Calculated properties

## Sn2GeSeTe2 (P-3m1), -0.5% biaxial strain in the (10-10) plane
HSE06 results
computed electronic band gap: 0.17 eV

## ordered Hf0.5Zr0.25Ti0.25O2 (I-4, tetragonal), under biaxial strain of -1.2% in the (100) plane
HSE06 results
computed electronic band gap: 5.12 eV

## Sn3Ge4SeTe6 (Cm), -3% biaxial strain in the (001) plane
HSE06 results
computed electronic band gap: 0.21 eV

## ordered W0.5Mo0.5O3 (P4cc, tetragonal), -2.4% biaxial strain parallel to (001), zero out-of-plane strain
PBEsol results
computed electronic band gap: 0.98 eV

## Br4 K1 Sc1 (Cmmm, orthorhombic), [001]–[100] shear strain: +3%
LDA results
computed electronic band gap: 2.25 eV

## ordered In0.2Al0.8P0.6As0.4 (R3m, rhombohedral), under biaxial strain of +2.4% in the (0001) plane
PBE results
computed electronic band gap: 1.48 eV

## ordered In0.5Ga0.5S, two-dimensional (2D) nanosheet
HSE06@PBE results
computed electronic band gap: 2.73 eV

## Mo1 S1 Te1 (R3m, rhombohedral)
HSE06@PBE results
computed electronic band gap: 0.72 eV